Calculated properties

Compound & Symmetry & Theory & Remark & E_f [eV per atom] & experiment \\
\hline
BaLaNiPO6 & Cm & PBEsol & - & -2.39 & - \\
Hg2Cu9Ge & P4/mmm, tetragonal & PBEsol & - & 0.05 & - \\
SmSF & R-3m, rhombohedral & SevenNet-0 (machine-learned potential) & - & -2.86 & - \\
Au8TaZr & P4/m, tetragonal & r2SCAN & - & -0.21 & - \\
ordered Zr0.5Ti0.5MoSi & Pmn2_1, orthorhombic & PET-MAD-S 1.6 (machine-learned potential) & - & -0.72 & - \\
Ti6SiC2 & P-6 & HSE06 & doubtful: it includes the strain energy of another functional's geometry & -0.57 & - \\
ZrI2 & R3m, rhombohedral & RPA@r2SCAN & - & -1.18 & ZrI2 (phase not stated): formation enthalpy = -259 kJ/mol (298 K) \\
BiAg2AsSe4 & Imma, orthorhombic & PET-MAD-S 1.6 (machine-learned potential) & - & -0.18 & - \\
In3Al2N4As & Imm2 & PET-OMat-S (machine-learned potential) & - & -0.32 & - \\
Sn2Cu2Ca & I4/mmm, tetragonal & revTPSS & doubtful: it includes the strain energy of another functional's geometry & -0.29 & - \\
Sn4Cu2Pd & R-3m, rhombohedral & r2SCAN & - & -0.10 & - \\
Au2CuIn & Pmmn & HSE06 & doubtful: it includes the strain energy of another functional's geometry & -0.15 & - \\